DFT results

Task: estimate the rev-vdW-DF2 result for CHNC(CH₃)NC(ads) → CNC(CH₃)NC(ads) + H(ads) on the Ni(111) surface (remark: this method missed its lab check).
Answer: activation energy from the adsorbed reactant 0.18 eV

Q: What does rev-vdW-DF2 give for the reaction Ti(CH3CH(CH3)O)2* → Ti(CH3CH(CH3)O)(CH3C(CH3)O)* + H* on N/Ti-terminated TiN(100) (remark: this method missed its lab check; the barrier may be too low, as DFT didn't follow the whole path; the top lies below the separated reactants or products)?
A: The activation energy from the adsorbed reactant is 0.78 eV.

Task: estimate the r2SCAN+rVV10//rev-vdW-DF2 result for the reaction CH3CH(CH3)NH* → CH3CH(CH3)N* + H* on Si-terminated CoSi2(111) (remark: the same calculation in rev-vdW-DF2 missed its lab check).
Answer: activation energy from the adsorbed reactant 1.59 eV

Task: estimate the rev-vdW-DF2 result for CNH(ads) → CN(ads) + H(ads) on the Ru(101̄5) surface (remark: this method missed its lab check).
Answer: activation energy from the adsorbed reactant 1.12 eV

Q: What does r2SCAN+rVV10//rev-vdW-DF2 give for bromine transfer from adsorbed Ta(NH)Br₂ to the N-terminated ε-TaN(101̄1) surface to form adsorbed Ta(NH)Br (remark: the same calculation in rev-vdW-DF2 missed its lab check; the saddle is mainly another motion than the bond's breaking)?
A: The activation energy from the adsorbed reactant is 0.54 eV.

Q: What does rev-vdW-DF2 give for CCHCH₂CCCH₂CHC(ads) → CCHCH₂CCCHCHC(ads) + H(ads) on the Rh(211) surface (remark: this method missed its lab check)?
A: The activation energy from the adsorbed reactant is 0.56 eV.

Q: What does r2SCAN+rVV10//rev-vdW-DF2 give for the Al(CH₃)Cl* fragmentation step giving AlCl* + CH₃* on an Cu(111) slab (remark: the same calculation in rev-vdW-DF2 missed its lab check)?
A: The activation energy from the adsorbed reactant is 0.77 eV.

Q: What does rev-vdW-DF2 give for the dissociation of Ta((CH₃)₃CN)* into Ta* and (CH₃)₃CN* on Al-terminated Al₃Ta(110) (remark: this method missed its lab check; the saddle has no imaginary mode on a rigid slab; a much lower path may exist; an earlier saddle may be higher)?
A: The activation energy from the adsorbed reactant is 1.62 eV.

Q: What does r2SCAN+rVV10//rev-vdW-DF2 give for the reaction cyclo[CH2CHCHCHCHCH]* → C6H6* + H* on Al-terminated γ-TiAl(110) (remark: the same calculation in rev-vdW-DF2 missed its lab check; the slab's lower magnetic state isn't used)?
A: The activation energy from the adsorbed reactant is 0.75 eV.

Q: What does r2SCAN+rVV10//rev-vdW-DF2 give for the reaction cyclo[C(CH3)(NCH3)N(CH3)Si]* → SiC(CH3)(NCH3)2* on Ir(111) (remark: the same calculation in rev-vdW-DF2 missed its lab check; only an estimate, as no saddle converged; further bonds break past the saddle; the top lies below the separated reactants or products)?
A: The activation energy from the adsorbed reactant is 1.47 eV.

Q: What does r2SCAN+rVV10//rev-vdW-DF2 give for chlorine transfer from adsorbed SiCl₃OCH(CH₂N(CH₃)₂)(CH₃) to the Ni-terminated δ-Ni₂Si(100) surface (b < a < c cell) leaving adsorbed SiCl₂OCH(CH₂N(CH₃)₂)(CH₃) (remark: the same calculation in rev-vdW-DF2 missed its lab check; it probably has a faster way to split; DFT didn't follow the whole path)?
A: The activation energy from the adsorbed reactant is 0.28 eV and the transition-state energy relative to the gas-phase reactant is -1.71 eV.

Task: estimate the optB88-vdW//rev-vdW-DF2 result for BHOH(ads) → BOH(ads) + H(ads) on the Mo(111) surface (remark: the same calculation in rev-vdW-DF2 missed its lab check).
Answer: activation energy from the adsorbed reactant 0.27 eV

Q: What does RPBE//rev-vdW-DF2 give for CHCCHCC_ad → CCCHCC_ad + H_ad on the (010) facet of ScSi terminated by both Sc and Si (axis lengths c < a < b)?
A: The activation energy from the adsorbed reactant is 0.96 eV.

Task: estimate the rev-vdW-DF2 result for the reaction SiHF3* → SiF3* + H* on Ni/Si-terminated NiSi(111) (remark: this method missed its lab check).
Answer: activation energy from the adsorbed reactant 0.37 eV and transition-state energy relative to the gas-phase reactant 0.13 eV

Task: estimate the rev-vdW-DF2 result for the reaction CH3CO* → CH3C* + O* on Pt(111) (remark: this method missed its lab check).
Answer: activation energy from the adsorbed reactant 2.04 eV

Task: estimate the RPBE//rev-vdW-DF2 result for the reaction Nb(CH2)(CH3)* → Nb(CH3)* + CH2* on Si-terminated NbSi2(10-12).
Answer: activation energy from the adsorbed reactant 0.79 eV

Task: estimate the optB88-vdW//rev-vdW-DF2 result for the reaction SiOC(CH3)(CHC(CH3)(O))* → acac* + Si* on Si-terminated NiSi2(111) (acac: acetylacetonate) (remark: the same calculation in rev-vdW-DF2 missed its lab check).
Answer: activation energy from the adsorbed reactant 1.03 eV

Task: estimate the optB88-vdW//rev-vdW-DF2 result for the reaction WCp2* → W(cyclo[CCHCHCHCH])(Cp)* + H* on W(110) (remark: the same calculation in rev-vdW-DF2 missed its lab check).
Answer: activation energy from the adsorbed reactant 0.42 eV

Task: estimate the rev-vdW-DF2 result for the surface reaction CH₄* → CH₃* + H* on the Si-terminated PtSi(011) surface (axes b < a < c) (remark: this method missed its lab check).
Answer: activation energy from the adsorbed reactant 1.23 eV and transition-state energy relative to the gas-phase reactant 1.10 eV

Q: What does rev-vdW-DF2 give for the dissociation of adsorbed CH₂CC into adsorbed CHCC and H on the Co/Si-terminated CoSi(100) surface (remark: this method missed its lab check)?
A: The activation energy from the adsorbed reactant is 0.79 eV.

Q: What does optB88-vdW//rev-vdW-DF2 give for the reaction cyclo[C(CH2CH3)(SiI3)CHCHCHCH]* → cyclo[C(CH2CH3)(SiI2)CHCHCHCH]* + I* on Si-terminated IrSi(011) (axes b < a < c) (remark: the same calculation in rev-vdW-DF2 missed its lab check)?
A: The activation energy from the adsorbed reactant is 0.98 eV and the transition-state energy relative to the gas-phase reactant is -0.89 eV.

Q: What does optB88-vdW//rev-vdW-DF2 give for SiClN(CH₃)₂_ads → SiN(CH₃)₂_ads + Cl_ads on silicon-terminated tetragonal WSi₂(112) (remark: the same calculation in rev-vdW-DF2 missed its lab check)?
A: The activation energy from the adsorbed reactant is 0.44 eV.

Task: estimate the RPBE//rev-vdW-DF2 result for the reaction Ru(acac)3* → Ru(acac)2* + acac* on Ru/Si-terminated CsCl-type RuSi(110) (acac: acetylacetonate) (remark: DFT didn't follow the whole path; the reactant is unbound in this method, so this means little).
Answer: activation energy from the adsorbed reactant 0.47 eV

Q: What does r2SCAN+rVV10//rev-vdW-DF2 give for the reaction Al(CH2CHCH2)(CH3)* → Al(CH2CHCH2)* + CH3* on Al/Co-terminated CoAl(110) (remark: the same calculation in rev-vdW-DF2 missed its lab check; the slab's lower magnetic state isn't used)?
A: The activation energy from the adsorbed reactant is 0.77 eV.

Task: estimate the rev-vdW-DF2 result for the reaction AlH3(N(CH3)3)* → AlH2(N(CH3)3)* + H* on Al-terminated RuAl(100) precovered with 1.9 tmm per nm² (1.07 nm² cell, tmm: trimethylenemethane) (remark: this method missed its lab check on clean surfaces' barriers).
Answer: activation energy from the adsorbed reactant 0.96 eV, transition-state energy relative to the gas-phase reactant -1.18 eV and transition-state destabilization relative to the clean surface, both energies referenced to the gas (positive = less stable) 0.04 eV

Q: What does r2SCAN+rVV10//rev-vdW-DF2 give for the reaction Ta(N(CH3)2)5* → Ta(N(CH3)2)4* + N(CH3)2* on Si-terminated TaSi2(10-12) (remark: the same calculation in rev-vdW-DF2 missed its lab check)?
A: The activation energy from the adsorbed reactant is 0.37 eV and the transition-state energy relative to the gas-phase reactant is -0.65 eV.

Task: estimate the rev-vdW-DF2 result for the reaction SiHCl* → SiH* + Cl* on Si-terminated Mo3Si(110) (remark: this method missed its lab check).
Answer: activation energy from the adsorbed reactant 0.43 eV

Q: What does r2SCAN+rVV10//rev-vdW-DF2 give for CH₃CH₂CH₃(ads) → CH₃CH₂CH₂(ads) + H(ads) on the Co(0001) surface (remark: the same calculation in rev-vdW-DF2 missed its lab check)?
A: The activation energy from the adsorbed reactant is 0.94 eV and the transition-state energy relative to the gas-phase reactant is 0.51 eV.

Q: What does rev-vdW-DF2 give for the reaction Zr(cyclo[CCHCHCHCH])* → Zr* + cyclo[CCHCHCHCH]* on Si-terminated ZrSi2(021) (axes c < a < b) (remark: this method missed its lab check)?
A: The activation energy from the adsorbed reactant is 2.36 eV.

Q: What does r2SCAN+rVV10//rev-vdW-DF2 give for Mo(H₂O)N* dissociation to MoN* + H₂O* on β-Mo₂N(001) (Mo/N termination) (remark: the same calculation in rev-vdW-DF2 missed its lab check)?
A: The activation energy from the adsorbed reactant is 0.66 eV.

Q: What does r2SCAN+rVV10//rev-vdW-DF2 give for the reaction SiI4* → SiI3* + I* on Si-terminated C54-TiSi2(111) (remark: the same calculation in rev-vdW-DF2 missed its lab check; the saddle is mainly another motion than the bond's breaking)?
A: The activation energy from the adsorbed reactant is 0.18 eV and the transition-state energy relative to the gas-phase reactant is -0.55 eV.

Q: What does r2SCAN+rVV10//rev-vdW-DF2 give for bond scission in TiI₄* yielding TiI₃* + I* on Si-terminated TiSi(210) (axes chosen so that b < c < a) (remark: the same calculation in rev-vdW-DF2 missed its lab check)?
A: The activation energy from the adsorbed reactant is 0.02 eV and the transition-state energy relative to the gas-phase reactant is -3.05 eV.